We ran r2SCAN meta-GGA on substitutional N on an O site with added H near the amorphous Al2O3/amorphous InGa3Zn2O8 interface (0.2 Å into the amorphous InGa3Zn2O8 from interface 1) (remark: one site in one model; a metastable level in HSE06; the glass itself may hold the carrier; the passivant doesn't stay bonded at the defect; a nearby site is lower; a lower state of another sort isn't counted; includes a wider rearrangement of the stack; its depth differs with its charge; the same calculation in HSE06 missed its lab check) and found that its Fermi level above the amorphous InGa3Zn2O8 VBM at which charge states +3 and +2 have equal formation energy is 1.35 eV.